First-principles data

| Compound | Case | Theory | Result |
|---|---|---|---|
| the second transition state in the aqueous cleavage of the Hf-O bond of Hf(OH)3-OHf(OH)3 (a cluster model of HfO2) by H3PO4 | no further explicit waters, etchant at 1 mol/L, a path on which the metal first binds the new group; at this point: H transfer | B3LYP-D4/C-PCM | hafnium–oxygen separation along the bond to the leaving group 1.988 Å; magnitude of the unstable-mode frequency 542 cm⁻¹ |
| the first intermediate in the aqueous cleavage of the Hf-O bond of HfF3-OHf(OH)3 (a cluster model of HfO2) by HF2⁻ | 3 further explicit waters, etchant at 1 mol/L, a path on which the metal first binds the new group; at this point: with the bond whole and a new group other than water on the metal | B3LYP-D4/C-PCM | hafnium–oxygen separation along the bond to the leaving group 2.152 Å |
| first-order saddle point on the gas-phase ligand-exchange pathway from Hf(CH3O)4 + SiH2Cl2 to Hf(CH3O)3Cl + SiH2ClOCH3 | singlet path, step 2 of 2 | ωB97X-D3(BJ) | length of the Hf–O bond that is cleaved in the reaction 2.18 Å; bond order (Mayer) of the Hf–O bond broken on going from reactants to products 0.43; length of the Si–Cl bond that is cleaved in the reaction 2.30 Å; bond order (Mayer) of the Si–Cl bond broken on going from reactants to products 0.69; Hf–Cl distance (bond formed in the reaction) 2.58 Å; Mayer bond order of the new Hf–Cl bond made by the reaction 0.49 |